DFT results

Crystal & Space group & Functional & E$_{f}$ [eV/atom] \\
\hline
LaNiRuSi2 & I-4m2 & HSE06 & -0.90 \\